First-principles data

Q: What does the study of a defect (r²SCAN, against HSE06's band edges, with one trapped carrier's self-interaction removed) give for germanium-site magnesium in Bi2Ge3O9 in P63/m?
A: The defect's formation energy in mid-gap, under the growth that favours it is 1.60 eV and the defect's formation energy in mid-gap on its cheapest site, under the growth that favours it is 1.60 eV.

Q: What does hybrid DFT (HSE06) give for Au4Sb2O5 in Pnna?
A: The volume is 17.1 Å³/atom.